Calculated properties

r2SCAN on a learned potential's paths predicts that Cu diffusing interstitially in monoclinic Cu2CdSiTeSe3 (space group Cm, monoclinic) (ion charge: 1, path: the easiest) has a migration barrier Em of 0.13 eV. RPA+ on r2SCAN's orbitals predicts that diffusion of Sn-site Al via Sn vacancies in SnO2 (rutile, q = -5) (remark: The guest and the vacancy have formal charges of one sign, so they may repel, and be kept together only by the definition; this method missed its lab check) has a ΔEm for three-dimensional migration of 2.02 eV. hybrid DFT (HSE06) predicts that Ni migration by the interstitial mechanism in GaN (space group P63mc) (wurtzite, charge +2, unpaired electrons: 2) has a migration energy for two-dimensional diffusion in the (0 0 1) plane of 1.68 eV. CCSD(T) embedded in RPA+ predicts that Si diffusing interstitially in GaP (q = 0) (remark: The region's orbitals weren't clearly set apart from the rest in both structures, so the two regions may not be alike) has a ΔEm for three-dimensional migration of 0.94 eV. hybrid DFT (HSE06) predicts that migration of the O vacancy in HfO2 (polar orthorhombic, q = +2) (remark: not checked against measurements) has a 1NN hop barrier (d = 2.52 Å) of 0.51 eV. RPA+ on r2SCAN's orbitals gives migration of the O vacancy in Al2O3 (θ-phase, q = +2) (remark: not checked against measurements) a single-hop diffusion barrier at the second-shortest hop distance of 2.57 Å of 2.09 eV. RPA+ on r2SCAN's orbitals predicts that C migration by the interstitial mechanism in TiO2 (anatase, charge +4) (remark: this method missed its lab check) has a ΔEm for three-dimensional migration of 1.41 eV. DFT (r2SCAN) gives Cu migration by the interstitial mechanism in GeO2 (space group P3121) (α-quartz, charge +1) a ΔEm ([0 0 1] direction) of 0.23 eV and an upper bound for the barrier height of long-range 3-D migration of 0.80 eV. hybrid DFT (HSE06) gives Mg diffusing interstitially in tetragonal HfSiO4 (space group I4_1/amd, tetragonal) (zircon-type, q = +2) a ΔEm ([0 0 1] direction) of 0.33 eV. DFT (r2SCAN) predicts that In diffusing interstitially in BN (zinc-blende, q = +1) (remark: this method missed its lab check) has a ΔEm for three-dimensional migration of 6.35 eV. DFT (r2SCAN) predicts that diffusion of Zn-site Cu via Zn vacancies in ZnTe (q = -2, unpaired electrons: 1) (remark: At the lowest form or the saddle a carrier is only weakly bound, and spreads over much of the supercell) has a ΔEm for 3D migration of 1.20 eV and a highest transition state energy for dopant hopping of 0.96 eV. hybrid DFT (HSE06) gives B migration by the interstitial mechanism in WSe2 (space group P63/mmc) (bulk 2H, charge +1) a migration energy for two-dimensional diffusion in the (0 0 1) plane of 0.96 eV. hybrid DFT (HSE06) gives Ag diffusing interstitially in Si3N4 (β-phase, q = 0, unpaired electrons: 1) (remark: this method missed its lab check) a barrier height for migration in the [0 0 1] direction of 0.07 eV. CCSD(T) embedded in RPA+ gives Au diffusing interstitially in BAs (zinc-blende, q = +1) (remark: The region's orbitals weren't clearly set apart from the rest in both structures, so the two regions may not be alike; this method missed its lab check) a ΔEm for three-dimensional migration of 0.64 eV. DFT (r2SCAN) gives K diffusing interstitially in tetragonal ZrSiO4 (space group I4_1/amd, tetragonal) (zircon-type, q = +1) a ΔEm ([0 0 1] direction) of 0.05 eV and an upper bound for the barrier height of long-range 3-D migration of 2.16 eV. hybrid DFT (HSE06) predicts that Sb migration by the vacancy mechanism in InGaAs2 (space group P-4m2) (ordered zinc-blende, on As's site, paired with a vacancy of As, charge +1) has a ΔEm for 3D migration of 2.67 eV and a highest transition state energy for dopant hopping of 2.52 eV. RPA+ on r2SCAN's orbitals predicts that Ca diffusing interstitially in Ga2O3 (β-phase, q = +2) (remark: this method missed its lab check) has a barrier height for migration in the [0 1 0] direction of 0.64 eV. DFT (r2SCAN) predicts that diffusion of Si-site Se via Si vacancies in Si (q = +1, unpaired electrons: 1) (remark: The lowest form's or the saddle's largest moves, in the smaller cell and then in HSE06, add up to over 0.8 Å, so HSE06's value is less sure) has a ΔEm for 3D migration of 1.97 eV and a highest transition state energy for dopant hopping of 1.31 eV. hybrid DFT (HSE06) predicts that As diffusing interstitially in SiC (4H, q = +3) (remark: this method missed its lab check) has a barrier height for (0 0 1) in-plane migration of 2.11 eV. hybrid DFT (HSE06) predicts that Fe diffusing interstitially in SiO2 (α-quartz, q = +2, unpaired electrons: 4) (remark: this method missed its lab check) has a barrier height for migration in the [0 0 1] direction of 0.09 eV. hybrid DFT (HSE06) predicts that migration of the O vacancy in BeO (wurtzite, q = +2) (remark: not checked against measurements) has a 1NN hop barrier (d = 2.68 Å) of 2.24 eV. DFT (r2SCAN) predicts that Sb migration by the interstitial mechanism in YF3 (space group Pnma) (orthorhombic, charge -1) (remark: The r2SCAN search in 64 sites also met a path whose top is at only about 0.5 eV; The lowest form's or the saddle's largest moves, in the smaller cell and then in HSE06, add up to over 0.8 Å, so HSE06's value is less sure) has a migration energy for two-dimensional diffusion in the (0 1 0) plane of 0.82 eV and an upper bound for the barrier height of long-range 3-D migration of 1.15 eV. RPA+ on r2SCAN's orbitals predicts that Ga diffusing interstitially in AlAs (q = +1) has a ΔEm for three-dimensional migration of 1.27 eV. RPA+ on r2SCAN's orbitals gives Au diffusing interstitially in In2O3 (bixbyite, q = +1) (remark: this method missed its lab check) a ΔEm for three-dimensional migration of 0.99 eV. r2SCAN on a learned potential's paths predicts that migration of the Rb vacancy in cubic perovskite RbHgF3 (ion charge: 1, path: the easiest) has a migration barrier Em of 0.90 eV. hybrid DFT (HSE06) predicts that Br diffusing interstitially in ZnS (zinc-blende, q = -1) (remark: this method missed its lab check) has a ΔEm for three-dimensional migration of 0.37 eV. CCSD(T) embedded in RPA+ gives Fe migration by the interstitial mechanism in ZnO (wurtzite, charge +2, unpaired electrons: 4) (remark: The program warned of embedding_open_shell_cut; this method missed its lab check) a barrier height for (0 0 1) in-plane migration of 0.55 eV. CCSD(T) embedded in RPA+ gives Al diffusing interstitially in InP (q = +3) a ΔEm for three-dimensional migration of 1.57 eV. DFT (r2SCAN) gives C diffusing interstitially in cubic NiSi2 (space group Fm-3m, cubic) (fluorite-type) a ΔEm for 3D migration of 0.57 eV. HSE06 on a learned potential's paths gives migration of the O vacancy in monoclinic Ti3SnO8 (space group P2, monoclinic) (ion charge: -2, path: the easiest) a migration barrier Em of 1.45 eV. RPA+ on HSE06's orbitals predicts that Na diffusing interstitially in YOF (rhombohedral, q = +1) (remark: this method missed its lab check) has a barrier height for (0 0 1) in-plane migration of 3.40 eV. hybrid DFT (HSE06) predicts that Mo migration by the interstitial mechanism in GaAs (space group F-43m) (zinc-blende, charge +2, unpaired electrons: 2) (remark: If the spin changes on the way, to 4 unpaired electrons, the barrier in r2SCAN could be as low as 1.17 eV; If the spin changes on the way, to 4 unpaired electrons, the barrier in HSE06 could be as low as 1.20 eV) has a ΔEm for 3D migration of 1.53 eV.